Calculated properties

Formula & Space group & Case & Method & Result \\
\hline
rhombohedral Al$_{3}$CuHfSc & R$\bar{3}$m & - & r²SCAN & volume 17 Å³/atom \\
Li$_{2}$Pd$_{5}$AlI$_{4}$ & I4/mmm, No. 139 & - & r²SCAN+rVV10 & net magnetic moment 0.0 μB/atom \\
La8LuSc7SbAsSe12S8Br2 & P1 & - & r²SCAN & energy above competing phases 48 meV/atom \\
MoNiB & Pnma, No. 62 & (102) surface plane, no spin & r²SCAN & work function 4.4 eV \\
NiAs-type PdSb & - & (11$\bar{2}$0) surface plane & r²SCAN+rVV10 & surface energy 1.0 J/m2 \\
Li$_{8}$Ca$_{5}$MgSi$_{4}$N$_{12}$ & P2/m, No. 10 & - & r²SCAN & net magnetic moment 0.0 μB/atom \\
Mg$_{15}$AlTe$_{16}$ & C2/m, No. 12 & - & r²SCAN & volume 34 Å³/atom \\
ordered Ga$_{0.5}$Al$_{0.5}$N & Pna2$_{1}$, No. 33 & - & r²SCAN & shear modulus 123 GPa; Young's modulus 307 GPa \\